Simulation summary

## HBr adsorbed on amorphous SiO2 with 2.1 OSiMe3 and 2.1 OH per nm², coverage 0.69 per nm², intact
ωB97M-V//r2SCAN+rVV10 results
remark: not checked against measurements; one small patch, and a learned potential made the glass; the surface is metastable, as it has a lower form
E_ads (negative for stable adsorption): -0.36 eV

## Br2 on mono-Cl-terminated Si(100)-(2×1), both dimer atoms carrying one Cl each, adsorbed as the whole molecule, 0.85 per square nanometre
r2SCAN+rVV10 results
remark: not checked against measurements
E_ads (negative for stable adsorption): -0.21 eV